First-principles data

At the BEEF-vdW level, intermetallic HfCuZn in No. 157 shows a D(E) averaged from about 0.4 eV below to about 0.4 eV above E_F of 0.658 states/eV per atom.
According to LDA, Bi substituting for Zr (site 2 of 2) in CaSc2Zr3N6 in P-1 (1 in 9) has a D(E) averaged from about 0.4 eV below to about 0.4 eV above E_F of 0.191 states/eV per atom.
At the PBEsol+SOC level, a Hg_Al center in intermetallic Ir7Al in No. 225 (1 of 4 replaced) shows a D(E) averaged from about 0.4 eV below to about 0.4 eV above E_F of 0.843 states/eV per atom.
According to HSE03, Ti5Ge3 (titanium germanide) in No. 193 has a D(E) averaged from about 0.4 eV below to about 0.4 eV above E_F of 0.493 states/eV per atom.
At the HSE06 level, intermetallic HfMo3 in No. 71 shows a D(E) averaged from about 0.4 eV below to about 0.4 eV above E_F of 0.497 states/eV per atom.
According to PBEsol, an Au_Co center (next to 6 Co, 2 Pd and 4 Pt) in intermetallic Co5Pt2Pd in No. 139 (1 of 20 replaced) has a D(E) averaged from about 0.4 eV below to about 0.4 eV above E_F of 1.132 states/eV per atom, a DOS spin polarization near E_F of -61.11 %, a total spin magnetic moment of the cell of 38.84 μ_B and a maximum atom-resolved spin moment of 1.877 μ_B.
According to r²SCAN+SOC, a Li_Pd center (next to 8 Pd and 4 Pt) in intermetallic Pt2Pd3 in No. 139 (1 of 15 replaced) has a D(E) averaged from about 0.4 eV below to about 0.4 eV above E_F of 1.355 states/eV per atom.
According to PBEsol, Pt5PbSi (platinum lead silicide) in No. 123 has a D(E) averaged from about 0.4 eV below to about 0.4 eV above E_F of 0.225 states/eV per atom.
At the r²SCAN+rVV10 level, a neutral V_Pd center (site 2 of 5) in intermetallic CrPd14Ga in No. 123 (supercell of 32 atoms) shows a D(E) averaged from about 0.4 eV below to about 0.4 eV above E_F of 1.178 states/eV per atom, a DOS spin polarization near E_F of 20.92 % and a maximum atom-resolved spin moment of 3.418 μ_B.
According to OFR2, an As_Se center in Cu3PSe4 in No. 215 (1 of 16 replaced) has a D(E) averaged from about 0.4 eV below to about 0.4 eV above E_F of 0.410 states/eV per atom.
According to rev-vdW-DF2, a neutral Pt_Ir center in BaPtIrGe2 (barium platinum iridium germanide) in No. 119 (supercell of 25 atoms) has a D(E) averaged from about 0.4 eV below to about 0.4 eV above E_F of 0.482 states/eV per atom.
At the optB88-vdW level, intermetallic Y3IrPd2Al3 in No. 157 shows a D(E) averaged from about 0.4 eV below to about 0.4 eV above E_F of 0.698 states/eV per atom.
According to LDA, a Ti_Ta center in K2TaRuO6 (potassium tantalum ruthenium oxide) in No. 225 (1 of 4 replaced) (remark: not the ground state; doubtful) has a D(E) averaged from about 0.4 eV below to about 0.4 eV above E_F of 0.445 states/eV per atom, a DOS spin polarization near E_F of 10.47 %, a total spin magnetic moment of the cell of 4.162 μ_B and a maximum atom-resolved spin moment of 0.726 μ_B.
At the vdW-DF-cx level, La16SiSb11Bi4 in No. 121 shows a D(E) averaged from about 0.4 eV below to about 0.4 eV above E_F of 0.369 states/eV per atom.
According to PBEsol, a neutral Hf vacancy in HfTaVC2 in R3m (35-atom cell) has a D(E) averaged from about 0.4 eV below to about 0.4 eV above E_F of 0.481 states/eV per atom.
According to r2SCAN, Y2IrNiAl in Imm2 has a D(E) averaged from about 0.4 eV below to about 0.4 eV above E_F of 0.696 states/eV per atom.